Computed values

Formula  Symmetry  System  Theory  Remark  Mean density of states in a window of roughly ±0.4 eV centred on EF [states/eV per atom]  Spin polarization P close to the Fermi level [%]  Total spin magnetic moment of the cell [μ_B]  max. atomic spin moment ms [μ_B]
MnPdNiAu  I-4m2  Zn replacing Ni, 1 in 8  r2SCAN+rVV10  doubtful  0.592  -6.36  0.464  4.174